DFT results

crystal  space group  system  functional  remark  result
Bi2O2(TeO3)  Aem2  self-trapped hole  r²SCAN+rVV10  -  stabilisation energy of the self-trapped state 0.29 eV; Et − Ev 0.93 eV; strain energy of the distorted lattice 0.64 eV; migration barrier 0.10 eV
intermetallic Co₂FeAl(110) surface  P4/mmm  Co₂FeAl-terminated, with Co₂FeAl beneath  r2SCAN  -  average surface stress (fxx + fyy)/2 (positive in tension) 1.9 N/m
Pb₂Ti₃O₈ (lead titanium oxide)  C2/m  titanium self-interstitial  HSE06  -  (+4/+3) level relative to the valence band maximum 1.92 eV; (+4/+3) level's depth below the conduction band minimum 0.89 eV
Cl2 Np1 S2  C2/m  -  r²SCAN+rVV10  -  electron affinity EEA of the free-standing monolayer 5.32 eV; monolayer thickness between outermost atomic centers 4.04 Å; bulk layer spacing d 6.11 Å; nearest atom-pair distance across the interlayer gap 3.36 Å
MgNb₃O₈ (magnesium niobium oxide)  Cm  -  r2SCAN  -  convex hull distance ΔE_hull 56 meV/atom; energy of cohesion 6.53 eV per atom; crystal density 4.48 g/cc
Ge1 Hf1 O4  I4₁/a  germanium antisite on the hafnium site  r²SCAN with HSE06 band edges  further charges may be stable  luminescence band width at 300 K for capture of a hole by the defect with charge -2 0.66 eV
2H-YCuO₂(101̄0) surface  -  CuO₂-terminated, with 2 Y beneath  r2SCAN  -  vertical relaxation of surface copper (negative towards the centre of the slab) -0.14 Å; vertical relaxation of surface oxygen (negative towards the centre of the slab) -0.12 Å
AgCuGa2Se4  I-4  Ga on Cu's site  DD-RSH-CAM  further charges may be stable  (+2/0) level relative to the valence band maximum 1.49 eV; (+2/0) level's depth below the conduction band minimum 0.33 eV
Ba₄AgAuO₆ (barium silver gold oxide)  Cmcm  (110)-oriented surface, Ag-terminated, with O and 2 Ba beneath, from the bulk band edges  r2SCAN  -  CBM depth below vacuum 1.3 eV
B1 F4 Tl1(100) surface  Pnma  terminated by F (out of BF₃), with BF₂ (out of BF₃), TlF, TlF, BF₃, BF₃ and TlF beneath  r2SCAN  -  E_surf 0.2 J/m2
La₂CuS₄ (lanthanum copper sulfide)  P2₁/c  (001)-oriented surface, S-terminated, with La beneath  r2SCAN  -  average surface stress (fxx + fyy)/2 (positive in tension) 0.2 N/m
C8H6Br2Cl2CuN4  P21/c  (011) surface, ending in Cl over N, half a plane of C2H2, C, Cl and C  r²SCAN+rVV10  -  average surface stress (fxx + fyy)/2 (positive in tension) 0.0 N/m
Ca1 Cu1 Se2 Te1 Y1  Cmcm  nitrogen at the tellurium position  r²SCAN+rVV10 with HSE06 band edges  -  number of unpaired electrons (q = 0) 1; number of unpaired electrons (q = -1) 0.00
Co(OH)2  C2/m  (100) surface, ending in OH over Co, from the bulk band edges  HSE06  -  CBM depth below vacuum 0.3 eV
Ti5Al2C3  R-3m  (01-12) surface, ending in half a plane of TiC over Al  r2SCAN  -  average surface stress (fxx + fyy)/2 (positive in tension) 0.3 N/m
NaCl-type TmAs(111) surface  -  terminated by half a plane of Tm, with As beneath  r2SCAN  -  vertical relaxation of surface thulium (negative towards the centre of the slab) -0.47 Å
AlRhO₃ (aluminum rhodium oxide)  P6₃/mmc  (101̄1)-oriented surface, terminated by half a plane of Rh, with 2 O beneath  r2SCAN  -  occupied surface-state energy referenced to the valence band top 0.26 eV; bulk CBM minus lowest unoccupied surface-state energy 1.01 eV; average surface stress (fxx + fyy)/2 (positive in tension) 0.3 N/m
Sr₆Sc₂Al₄O₁₅ (strontium scandium aluminum oxide)  C2  strontium antisite on the scandium site  r²SCAN with HSE06 band edges  -  emission FWHM at 300 K for electron capture in charge state 0 0.78 eV
ordered In₀.₂₅Ga₀.₇₅N  P4̄3m  nitrogen antisite on the indium site  DD-RSH-CAM  further charges may be stable  (+2/+1) level relative to the valence band maximum 1.04 eV; (+2/+1) level's depth below the conduction band minimum 1.35 eV
MAB phase Mn2AlB2  Cmmm  (110) surface, ending in Mn over B  r2SCAN  -  vertical relaxation of surface manganese (negative towards the centre of the slab) 0.07 Å
Ba3ScTe5  P63/mcm  (0001) surface, ending in half a plane of ScTe2 over Ba3Te3  r²SCAN+rVV10  -  E_surf 0.6 J/m2
BaGaN (barium gallium nitride)  C2/m  (001)-oriented surface, N-terminated, with N beneath  r2SCAN  -  electron work function 3.7 eV
Cu₂GaAlSe₄ (copper gallium aluminum selenide)  I4̄  (001)-oriented surface, terminated by half a plane of CuGa, with 2 Se beneath, from the bulk band edges  r2SCAN  -  ionization potential 5.2 eV
Cd2 Se1 Te2 Zn1  Cmc2₁  samarium at the cadmium position, growth conditions giving the lowest defect formation energy  r²SCAN+rVV10 with HSE06 band edges  -  formation energy (EF = Eg/2) 1.10 eV
intermetallic BaAu₂Bi₄  Cmmm  -  r²SCAN+rVV10  -  density of states at the Fermi level with spin-orbit coupling 0.37 per eV per atom
CdSe  P63mc  (10-10) surface, ending in half a plane of Cd2Se2 over CdSe  r²SCAN+rVV10  -  vertical relaxation of surface cadmium (negative towards the centre of the slab) -0.66 Å; vertical relaxation of surface selenium (negative towards the centre of the slab) 0.19 Å
C₈H₁₄N₂O₉Sr(100) surface  C2/c  terminated by half a plane of SrO, with H beneath  r²SCAN+rVV10  -  E_surf 0.6 J/m2
Sc2CrF8  C2/m  (111) surface, ending in F over F and F, from the bulk band edges  HSE06  -  CBM depth below vacuum 2.2 eV
CaPd₃O₄ (calcium palladium oxide)  Pm3̄n  (100)-oriented surface, terminated by half a plane of CaPd₂, with PdO₄ beneath  r2SCAN  -  E_surf 1.8 J/m2
Ag2 Cd1 Ga2 S8 Zn3(010) surface  P1  S-terminated, with Ag beneath, from the bulk band edges  HSE06  -  ionization potential 6.7 eV
Mg1 N5 O2 P3 Sr1(001) surface  P2₁/c  P-terminated, with 2 N beneath  r2SCAN  -  occupied surface-state energy referenced to the valence band top 0.28 eV; bulk CBM minus lowest unoccupied surface-state energy 1.49 eV; average surface stress (fxx + fyy)/2 (positive in tension) 0.9 N/m
YTaO4  P21/c  (010) surface, ending in O over O and YTa  r2SCAN  -  average surface stress (fxx + fyy)/2 (positive in tension) 1.1 N/m